Compound  Method  Remark  Thermochemical threshold energy at 0 K [eV]
the gas-phase dissociative ionization e⁻ + Si(tBu)Cl3 → SiCl3 + tBu⁺ + 2 e⁻  PBE0-D3(BJ)//ωB97X-D3(BJ)  not checked against measurements  10.18
the gas-phase dissociative ionization e⁻ + Al(OAc) → Al + OAc⁺ (rearranged) + 2 e⁻  r²SCAN-D4//ωB97X-D3(BJ)  not checked against measurements  13.00